Calculated properties

Within HSEsol, Cs$_3$Se$_2$Cl (P$\bar{6}$2m) is found to have a formation energy of -1.37 eV per atom.
SrCdSi2O6 (C2/c) was studied in r2SCAN, where its density equals 4.60 g/cm³, its decomposition energy ΔE$_d$ (compound minus competing phases) equals 15 meV per atom and its crystal binding energy relative to isolated atoms equals 5.73 eV per atom.
Lu$_2$Th$_2$O$_7$ (Fd$\bar{3}$m) was studied in r2SCAN, where its formation energy equals -3.90 eV per atom.
CuRh$_2$O$_6$ (Pnnm) (spin-paired calculation) was studied in r2SCAN, where its formation energy equals -0.73 eV per atom.